DFT results

substitutional C on an O site with added H near the amorphous SiO2/amorphous InGaZnO4 interface, distance from interface 1 into the amorphous InGaZnO4: 4.0 Å by TASK (remark: one site in one model; a metastable level in HSE06; the glass itself may hold the carrier; the passivant doesn't stay bonded at the defect; includes a wider rearrangement of the stack; an unsure charge correction; its depth differs with its charge; the same calculation in HSE06 missed its lab check) → Fermi level above the amorphous InGaZnO4 VBM at which charge states +6 and +5 have equal formation energy 0.11 eV
interstitial oxygen near the interface between amorphous Al2O3 and the underlying amorphous InGaZnO4, interface 2, 0.5 Å into a-InGaZnO4, charge +2: bonded to 1 O + 1 Zn, charge -2: bonded to 1 Al + 2 In + 1 Zn by DFT-r2SCAN (remark: one site in one model; the glass itself may hold the carrier; includes a wider rearrangement of the stack; not converged with the cell's size; its depth differs with its charge; the same calculation in HSE06 missed its lab check) → Fermi level above the amorphous InGaZnO4 VBM at which charge states +1 and -2 have equal formation energy 0.62 eV